DFT results

Compound	Space group	System	Functional	Result	measured
PdPtGe	Amm2	+5.4% shear strain between [010] and [001]	PET-MAD-S 1.6 (machine-learned potential)	energy relative to the unstrained cell 2.937 meV/atom; shear stress 1.188 GPa	-
TaGaSi	P3212	-	PBEsol	volume 15.2 Å³/atom	-
In2Ti4CN	P-3m1	ε = +3% along [11-20], all other strain components zero	LDA	density of states within about 0.2 eV of the Fermi level 0.391 states/eV per atom	-
ZnCdMgO3	P3m1	-3% equibiaxial strain in (0001)	PBEsol	volume 10.3 Å³/atom	-
Ba2TiPbO6	P4/mmm	at 8 GPa	PET-OMat-S (machine-learned potential)	volume 14.0 Å³/atom	-
ZnCd2S3	I-4m2	+1% axial strain in the [100] direction	HSE06@PBE	calculated smallest direct gap 2.237 eV	-
In2GaAlO6	P-6m2	-	HSE06	calculated band gap 3.22 eV	-
defect chalcopyrite cadmium gallium selenide	I-4	+1.5% equibiaxial strain in (110)	PBE+D3	calculated smallest direct gap 1.350 eV	unstrained CdGa2Se4 (thiogallate, I-4): smallest direct gap 2.32 eV (300 K, allowed transition, optical)
NiCoFe2B4	Pm	-1.5% equibiaxial strain in (100)	PBEsol	magnetic moment 0.13 μB/atom	-
Sn2PbBaO6	P4/mmm	-	PBEsol	lowest optical phonon at the zone centre (negative if imaginary) -82.87 cm⁻¹; mean electronic relative permittivity 5.425	-
Ga2ZnS2Se2	Cmm2	-	LDA	hole mass (harmonic mean over directions) 0.539 m_e; shear modulus (Hill average) 32.53 GPa; Young's modulus (Hill average) 82.07 GPa; Poisson's ratio (Hill average) 0.261; longitudinal speed of sound in a polycrystal 4.583 km/s	-
MgHgSe2	P-4m2	on the lattice of CdHgSe2	PBE	elastic constant C33 45.78 GPa; elastic constant C44 20.87 GPa; Poisson's ratio (Hill average) 0.304; longitudinal speed of sound in a polycrystal 3.230 km/s; transverse speed of sound in a polycrystal 1.715 km/s; elastic Debye temperature 182.9 K	-